Crystal & Space group & System & Theory & Remark & Result \\
\hline
cubic HgLi2Cl4 & Fd-3m & - & HSE06 & - & computed band gap 3.8 eV \\
tetragonal Nb4SbO20P3 & P-4 & - & rev-vdW-DF2 & - & mass density 4.36 g/cc; energy relative to the most stable decomposition products 58 meV atom⁻¹ \\
orthorhombic VAl2Te4 & Cmmm & - & r2SCAN+rVV10 & - & K0 52 GPa \\
tetragonal ZnHf2GeSb2 & P-4m2 & - & r2SCAN & - & computed band gap 0.0 eV \\
Na3VSe4 & P212121 & interstitial Ag & r2SCAN+rVV10 & - & binding energy of a single interstitial Ag atom -0.04 eV; volume occupied by a single inserted Ag atom 20.8 Å³; M_tot(host cell + one Ag atom) − M_tot(host cell) 1 μ_B \\
tetragonal BeZn3Se4 & I-42m & arsenic-on-selenium substitution & r2SCAN+rVV10, against HSE06's band edges & - & acceptor ionisation energy (EA − EV) 0.94 eV; min(ET − EV, EC − ET) for the deepest defect level 0.94 eV; photon energy at the acceptor emission maximum 1.78 eV \\
orthorhombic AlYTe3 & Cmc2_1 & - & HSE06+D3 & - & computed Eg^dir 1.50 eV; computed SOC-corrected band gap 1.24 eV; mass density 5.15 g/cc; energy relative to the most stable decomposition products 48 meV atom⁻¹ \\
rhombohedral Nb4TaS4 & R3m & - & r2SCAN & - & formation energy -0.9 eV/atom \\
CaTaN2 & Fd-3m & compare: mixture & RPBE against the same mixture relaxed again & - & ΔE_RPBE vs. competing-phase mixture 85 meV atom⁻¹ \\
TlSe-type InTlSe2 & - & - & r2SCAN & - & net magnetic moment μ 0.0 μB per atom \\
hexagonal Ga4RaO7 & P6_3/m & - & a search for surface states (r2SCAN) & may differ on a face or cut of like energy & computed total extent of surface states into the band gap 0.51 eV; computed band gap narrowing due to occupied surface states 0.39 eV; computed energy depth to which empty surface states extend into the bandgap 0.13 eV \\
orthorhombic Au2BaO4 & Pnma & - & r2SCAN & - & K0 52 GPa \\
hexagonal Cd3Ti & P6_3/mmc & - & r2SCAN & the magnetic order is undecided & maximum local magnetic moment 1.10 μ_B; spontaneous magnetization 0.21 T; abs((N_↑ − N_↓)/(N_↑ + N_↓)) at EF 5 % \\
monoclinic Rb2GeBr4 (101) surface & P2_1/m & - & r2SCAN & - & surface energy σ 0.1 J m⁻² \\
Sr5Bi2Sb2 & Cmce & - & r2SCAN+rVV10 & - & K0 34 GPa \\
orthorhombic Bi5Pb4Te5 (101) surface & Imm2 & - & r2SCAN+rVV10 & - & surface energy σ 0.4 J m⁻² \\
rhombohedral Al10Ni5Fe4 & R-3m & - & r2SCAN & - & K0 136 GPa \\
rhombohedral Nb4CH3S8 & R3m & - & vdW-DF3-opt2 & - & exfoliation energy per unit area 14.0 meV/Å² \\
GaI3 & Cmc21 & - & r2SCAN & - & shear modulus 4 GPa; modulus of elasticity 9 GPa \\
orthorhombic Lu2S3 & Pbcn & - & r2SCAN+rVV10 & - & computed Eg^dir 2.55 eV \\
orthorhombic GaReSi & Fdd2 & - & r2SCAN+rVV10 & - & net magnetic moment μ 0.0 μB per atom \\
orthorhombic Zn2CdO3 & Cmc2_1 & - & r2SCAN+rVV10 & - & formation energy -1.5 eV/atom \\
BaSi2O2N2 & Pbcn & (100) surface, against: ZnO & band alignment in G0W0 (on r2SCAN's bands) & - & G0W0 conduction band offset relative to ZnO 6.10 eV; G₀W₀ VBO for holes coming from ZnO -3.48 eV; G0W0 limiting barrier height from ZnO -3.48 eV \\
hexagonal CaO & P6_3/mmc & - & G₀W₀@r2SCAN & - & computed minimum direct band gap (G0W0+SOC) 6.31 eV; computed difference between the direct and fundamental band gaps (G0W0+SOC) 0.22 eV \\
trigonal Hg4Ti4C3 & P-3m1 & - & r2SCAN & - & net magnetic moment μ 0.0 μB per atom \\
trigonal MnMgTeO6 (0001) surface & P312 & - & r2SCAN & on (0001), nearest to Mg and O & H2 dissociation barrier starting from the gas-phase molecule at the r2SCAN level 1.19 eV; r2SCAN TS energy for H2 dissociation relative to the gas-phase molecule and clean surface 1.19 eV \\
TiNb3SiS4 & I4/mcm & (100) surface & r2SCAN & - & surface energy σ 0.0 J m⁻² \\
tetragonal AlFeN2 & I-42d & - & r2SCAN & - & maximum local magnetic moment 3.35 μ_B; spontaneous magnetization 0.00 T; lowest energy among non-FM spin configurations, referenced to FM -579 meV per magnetic atom \\
hexagonal PtW4C3 & P-6m2 & O at infinite dilution & r2SCAN & - & heat of solution of oxygen on the carbon sublattice -1.75 eV; E_sol(O_C) at the solubility limit 1.40 eV; change in supercell volume on replacing one carbon atom with oxygen -0.3 Å³ \\
cubic VLi3O4 & P-43m & - & r2SCAN+U & - & formation energy -2.5 eV/atom \\
orthorhombic MnTiSi & Pnma & - & r2SCAN & - & mean formation energy of a set of vacancies 2.40 eV \\
trigonal YbSr6Ba2S9 & P-31m & - & r2SCAN+rVV10 & - & formation energy -2.4 eV/atom \\